At the PBEsol ΔSCF on r2SCAN+rVV10 geometries level, a surface Hf atom (bonded to 6 O and H; 3.0 Å below the adsorbate-free surface's top heavy atom) beside intact adsorbed SiH3Cl on amorphous HfO2 bearing 6.7 OH groups per square nanometer (adsorption density 0.84 nm⁻²) (remark: its lab check passed, but had no case like this; one small patch, and a learned potential made the glass; at best metastable, as a reacted form is lower; less sure for a transition metal in a compound) shows a Hf 4f7/2 binding energy shift relative to the substrate peak of 0.22 eV.